{"compound": "amorphous Ga-Zn mixed oxide with a molar Ga-to-Zn ratio of 1:5", "system": "metal with a share of the trapped electrons at an O vacancy (charge 0)", "method": "DFT-r2SCAN", "remark": "such values missed their lab check; a learned potential made the glass; some sites include a lasting rearrangement of the glass", "size of the quadrupole coupling C_Q of ⁶⁷Zn (mean over 34 sites where that is Zn) [MHz]": 22.8, "size of the quadrupole coupling C_Q of ⁶⁷Zn (lowest of 34 sites where that is Zn) [MHz]": 9.1, "size of the quadrupole coupling C_Q of ⁶⁷Zn (highest of 34 sites where that is Zn) [MHz]": 56.9, "scatter (1σ) of the size of the quadrupole coupling C_Q of ⁶⁷Zn (over 34 sites where that is Zn) [MHz]": 11.6, "size of the quadrupole coupling C_Q of ⁶⁷Zn (mean over the 6 sites where it's bonded to 2 O) [MHz]": 40.6, "size of the quadrupole coupling C_Q of ⁶⁷Zn (mean over the 28 sites where it's bonded to 3 O) [MHz]": 19.0}
{"compound": "amorphous indium gallium zinc oxide with an atomic ratio of In:Ga:Zn = 5:1:3", "system": "nearest metal to an H on metal at an O vacancy holding one H (charge -1; with two electrons trapped on metals)", "method": "HSE06 on r2SCAN geometries", "remark": "such values missed their lab check; a learned potential made the glass; most sites may ionize in a larger cell; most sites are probably less stable than at charge +1", "size of the quadrupole coupling C_Q of ⁶⁷Zn (mean over 10 sites where that is Zn) [MHz]": 15.2, "size of the quadrupole coupling C_Q of ⁶⁷Zn (lowest of 10 sites where that is Zn) [MHz]": 9.3, "size of the quadrupole coupling C_Q of ⁶⁷Zn (highest of 10 sites where that is Zn) [MHz]": 21.2, "scatter (1σ) of the size of the quadrupole coupling C_Q of ⁶⁷Zn (over 10 sites where that is Zn) [MHz]": 4.4, "size of the quadrupole coupling C_Q of ⁶⁷Zn (mean over the 7 sites where it's bonded to 3 O and 1 H) [MHz]": 16.2, "size of the quadrupole coupling C_Q of ⁶⁷Zn (mean over the 3 sites where it's bonded to 4 O and 1 H) [MHz]": 12.9}